[PBEsol] CoNiSn8 in C222: formation energy from the elements = -0.1 eV/atom
[PET-OMat-S (machine-learned potential)] orthorhombic PdRuSi2 in Pmn21: formation energy from the elements = -0.6 eV/atom